When the lanthanum iridium phosphide La₂Ir₅P₃ in Ibam, No. 72 is calculated with DFT (r2SCAN), the ε2 at 3 eV excluding the intraband (Drude) term is 13 and the ε2 at 5 eV excluding the intraband (Drude) term is 9.3.
When the Mg-Ga-Sn compound Mg₆GaSn₂ in Immm, No. 71 is calculated with DFT (r2SCAN), the ε2 at 3 eV excluding the intraband (Drude) term is 25 and the ε2 at 5 eV excluding the intraband (Drude) term is 4.1.
When the Ba-Au-In-Bi compound Ba₂Au₃In₄Bi in P4̄m2, No. 115 is calculated with DFT (r2SCAN), the ε2 at 0.5 eV excluding the intraband (Drude) term is 73, the ε2 at 0.75 eV excluding the intraband (Drude) term is 62, the ε2 at 1 eV excluding the intraband (Drude) term is 43, the ε2 at 1.25 eV excluding the intraband (Drude) term is 27, the ε2 at 1.5 eV excluding the intraband (Drude) term is 25 and the ε2 at 2 eV excluding the intraband (Drude) term is 18.
When the platinum indium telluride Pt₂InTe₃ in P3̄m1, No. 164 is calculated with r2SCAN+rVV10, the ε2 at 3 eV excluding the intraband (Drude) term is 14 and the ε2 at 5 eV excluding the intraband (Drude) term is 6.5.
When the calcium rhodium silicide CaRh₄Si₃ in P4/mmm, No. 123 is calculated with DFT (r2SCAN), the ε2 at 3 eV excluding the intraband (Drude) term is 11 and the ε2 at 5 eV excluding the intraband (Drude) term is 7.0.
When Ca5PtGe2 in I4/mcm is calculated with DFT (r2SCAN), the ε2 at 3 eV excluding the intraband (Drude) term is 9.5 and the ε2 at 5 eV excluding the intraband (Drude) term is 6.0.
When V12IrGe3 in Pmmm is calculated with DFT (r2SCAN), the ε2 at 3 eV excluding the intraband (Drude) term is 19 and the ε2 at 5 eV excluding the intraband (Drude) term is 10.
We ran DFT (r2SCAN) on LaNiRhB2C in I-4m2 and found that its ε2 at 0.5 eV excluding the intraband (Drude) term is 11, its ε2 at 0.75 eV excluding the intraband (Drude) term is 17, its ε2 at 1 eV excluding the intraband (Drude) term is 24, its ε2 at 1.25 eV excluding the intraband (Drude) term is 25, its ε2 at 1.5 eV excluding the intraband (Drude) term is 25 and its ε2 at 2 eV excluding the intraband (Drude) term is 18.
When the Zr-Ta-Ag compound Zr₂TaAg in Pmmm, No. 47 is calculated with DFT (r2SCAN), the ε2 at 0.5 eV excluding the intraband (Drude) term is 70, the ε2 at 0.75 eV excluding the intraband (Drude) term is 57, the ε2 at 1 eV excluding the intraband (Drude) term is 43, the ε2 at 1.25 eV excluding the intraband (Drude) term is 34, the ε2 at 1.5 eV excluding the intraband (Drude) term is 30 and the ε2 at 2 eV excluding the intraband (Drude) term is 25.
When Ta15Nb in Cmmm is calculated with DFT (r2SCAN), the ε2 at 3 eV excluding the intraband (Drude) term is 15 and the ε2 at 5 eV excluding the intraband (Drude) term is 15.
When L12 Fe3Al in Pm-3m is calculated with DFT (r2SCAN), the ε2 at 0.5 eV excluding the intraband (Drude) term is 33, the ε2 at 0.75 eV excluding the intraband (Drude) term is 51, the ε2 at 1 eV excluding the intraband (Drude) term is 52, the ε2 at 1.25 eV excluding the intraband (Drude) term is 53, the ε2 at 1.5 eV excluding the intraband (Drude) term is 39 and the ε2 at 2 eV excluding the intraband (Drude) term is 24.
We ran DFT (r2SCAN) on the W-Pd-Au compound WPd₆Au in P4/mmm, No. 123 and found that its ε2 at 0.5 eV excluding the intraband (Drude) term is 59, its ε2 at 0.75 eV excluding the intraband (Drude) term is 49, its ε2 at 1 eV excluding the intraband (Drude) term is 50, its ε2 at 1.25 eV excluding the intraband (Drude) term is 51, its ε2 at 1.5 eV excluding the intraband (Drude) term is 62 and its ε2 at 2 eV excluding the intraband (Drude) term is 38.
When the Ca-Y-Au-Zn compound CaY₂Au₄Zn in R3̄m, No. 166 is calculated with DFT (r2SCAN), the ε2 at 3 eV excluding the intraband (Drude) term is 7.1 and the ε2 at 5 eV excluding the intraband (Drude) term is 5.6.
We ran DFT (r2SCAN) on the tantalum indium antimonide Ta₆InSb in Pm3̄, No. 200 and found that its ε2 at 0.5 eV excluding the intraband (Drude) term is 61, its ε2 at 0.75 eV excluding the intraband (Drude) term is 34, its ε2 at 1 eV excluding the intraband (Drude) term is 26, its ε2 at 1.25 eV excluding the intraband (Drude) term is 26, its ε2 at 1.5 eV excluding the intraband (Drude) term is 27 and its ε2 at 2 eV excluding the intraband (Drude) term is 27.
When the calcium yttrium selenide CaY₃Se₄ in I4/mmm, No. 139 is calculated with DFT (r2SCAN), the ε2 at 3 eV excluding the intraband (Drude) term is 0.93 and the ε2 at 5 eV excluding the intraband (Drude) term is 6.8.
We ran DFT (r2SCAN) on SrNiPtSi2 in I-4m2 and found that its ε2 at 3 eV excluding the intraband (Drude) term is 11 and its ε2 at 5 eV excluding the intraband (Drude) term is 6.0.
When the Sc-Mg-Ga-Sn compound ScMgGaSn in Pmmm, No. 47 is calculated with DFT (r2SCAN), the ε2 at 0.5 eV excluding the intraband (Drude) term is 58, the ε2 at 0.75 eV excluding the intraband (Drude) term is 28, the ε2 at 1 eV excluding the intraband (Drude) term is 22, the ε2 at 1.25 eV excluding the intraband (Drude) term is 23, the ε2 at 1.5 eV excluding the intraband (Drude) term is 31 and the ε2 at 2 eV excluding the intraband (Drude) term is 24.
When the Ba-Mg-Zn-In compound BaMgZn₂In₂ in P3̄m1, No. 164 is calculated with DFT (r2SCAN), the ε2 at 0.5 eV excluding the intraband (Drude) term is 42, the ε2 at 0.75 eV excluding the intraband (Drude) term is 25, the ε2 at 1 eV excluding the intraband (Drude) term is 19, the ε2 at 1.25 eV excluding the intraband (Drude) term is 22, the ε2 at 1.5 eV excluding the intraband (Drude) term is 32 and the ε2 at 2 eV excluding the intraband (Drude) term is 29.
When the Ca-Ta-Rh compound CaTa₂Rh₃ in P4/mmm, No. 123 is calculated with DFT (r2SCAN), the ε2 at 0.5 eV excluding the intraband (Drude) term is 65, the ε2 at 0.75 eV excluding the intraband (Drude) term is 45, the ε2 at 1 eV excluding the intraband (Drude) term is 40, the ε2 at 1.25 eV excluding the intraband (Drude) term is 25, the ε2 at 1.5 eV excluding the intraband (Drude) term is 18 and the ε2 at 2 eV excluding the intraband (Drude) term is 16.
When the Ba-Ag-Au compound BaAg₂Au₃ in Cmcm, No. 63 is calculated with DFT (r2SCAN), the ε2 at 3 eV excluding the intraband (Drude) term is 6.7 and the ε2 at 5 eV excluding the intraband (Drude) term is 5.0.
When the strontium nickel antimonide Sr₂NiSb₂ in C2/m, No. 12 is calculated with r2SCAN+rVV10, the ε2 at 3 eV excluding the intraband (Drude) term is 7.0 and the ε2 at 5 eV excluding the intraband (Drude) term is 7.0.
We ran DFT (r2SCAN) on YZnGe2 in I4/mmm and found that its ε2 at 3 eV excluding the intraband (Drude) term is 19 and its ε2 at 5 eV excluding the intraband (Drude) term is 8.4.
We ran DFT (r2SCAN) on the Au-In-Sn compound Au₂InSn in Pm, No. 6 and found that its ε2 at 3 eV excluding the intraband (Drude) term is 7.5 and its ε2 at 5 eV excluding the intraband (Drude) term is 3.8.
When Pd2PtBi in Pmma is calculated with DFT (r2SCAN), the ε2 at 3 eV excluding the intraband (Drude) term is 14 and the ε2 at 5 eV excluding the intraband (Drude) term is 7.6.
When the Pt-Ag-Au compound Pt₂AgAu₉ in P4/mmm, No. 123 is calculated with DFT (r2SCAN), the ε2 at 0.5 eV excluding the intraband (Drude) term is 46, the ε2 at 0.75 eV excluding the intraband (Drude) term is 37, the ε2 at 1 eV excluding the intraband (Drude) term is 25, the ε2 at 1.25 eV excluding the intraband (Drude) term is 19, the ε2 at 1.5 eV excluding the intraband (Drude) term is 16 and the ε2 at 2 eV excluding the intraband (Drude) term is 13.
We ran r2SCAN+rVV10 on the lanthanum bismuth nitride La₂BiN in P4/nmm, No. 129 and found that its ε2 at 0.5 eV excluding the intraband (Drude) term is 6.7, its ε2 at 0.75 eV excluding the intraband (Drude) term is 5.5, its ε2 at 1 eV excluding the intraband (Drude) term is 4.7, its ε2 at 1.25 eV excluding the intraband (Drude) term is 5.0, its ε2 at 1.5 eV excluding the intraband (Drude) term is 5.8 and its ε2 at 2 eV excluding the intraband (Drude) term is 7.6.
We ran DFT (r2SCAN) on the strontium gallium silicide Sr₂GaSi₃ in Fmmm, No. 69 and found that its ε2 at 0.5 eV excluding the intraband (Drude) term is 28, its ε2 at 0.75 eV excluding the intraband (Drude) term is 30, its ε2 at 1 eV excluding the intraband (Drude) term is 35, its ε2 at 1.25 eV excluding the intraband (Drude) term is 14, its ε2 at 1.5 eV excluding the intraband (Drude) term is 7.3 and its ε2 at 2 eV excluding the intraband (Drude) term is 3.9.
When the calcium rhodium platinum boride CaRhPt₂B in P4/mmm, No. 123 is calculated with DFT (r2SCAN), the ε2 at 3 eV excluding the intraband (Drude) term is 10 and the ε2 at 5 eV excluding the intraband (Drude) term is 5.3.
We ran DFT (r2SCAN) on the Sc-Ti-In compound Sc₃TiIn₄ in P4/mmm, No. 123 and found that its ε2 at 3 eV excluding the intraband (Drude) term is 14 and its ε2 at 5 eV excluding the intraband (Drude) term is 13.
When PtAgAu2 in Cm is calculated with DFT (r2SCAN), the ε2 at 3 eV excluding the intraband (Drude) term is 10 and the ε2 at 5 eV excluding the intraband (Drude) term is 5.3.
When Nb4V3Mo4 in C2/m is calculated with DFT (r2SCAN), the ε2 at 3 eV excluding the intraband (Drude) term is 20 and the ε2 at 5 eV excluding the intraband (Drude) term is 16.
We ran DFT (r2SCAN) on the yttrium nickel silicide YNiSi₃ in I4mm, No. 107 and found that its ε2 at 0.5 eV excluding the intraband (Drude) term is 59, its ε2 at 0.75 eV excluding the intraband (Drude) term is 42, its ε2 at 1 eV excluding the intraband (Drude) term is 38, its ε2 at 1.25 eV excluding the intraband (Drude) term is 30, its ε2 at 1.5 eV excluding the intraband (Drude) term is 28 and its ε2 at 2 eV excluding the intraband (Drude) term is 25.